Computed values

- Cd2OS [I-42d], (110) surface, 3.9 Å film: vdW-DF3-opt1 (remark: doubtful: it includes the strain energy of another functional's geometry) surface energy σ 0.53 J m-2
- RuCo$_2$CuAl$_4$ [I4/mmm, tetragonal], (100) slab, 7.9 Å slab: HSE06 (remark: doubtful: it includes the strain energy of another functional's geometry) surface energy σ 1.71 J m-2
- TiBi$_4$ [C2/c, monoclinic], (001) slab, 4.5 Å slab: HSE06 (remark: doubtful: it includes the strain energy of another functional's geometry) surface energy σ 0.43 J m-2
- InGa$_2$AsSb$_2$ [Cm, monoclinic], (010) slab, 8.6 Å slab: PET-OMat-S (machine-learned potential) surface energy σ 0.39 J m-2
- MnNiSe3 [R-3], (0001) surface, 10.5 Å film: PET-OMat-S (machine-learned potential) surface energy σ -0.02 J m-2
- SrIr$_2$Si$_2$ [P4/nmm, tetragonal], (100) slab, 4.1 Å slab: PBEsol surface energy σ 1.45 J m-2
- NbRu$_2$Al [P4/mmm, tetragonal], (110) slab, 8.7 Å slab: PBEsol surface energy σ 2.51 J m-2
- CaHg$_2$ [P6/mmm, hexagonal], (11$\bar{2}$0) slab, 9.8 Å slab: PBEsol surface energy σ 0.85 J m-2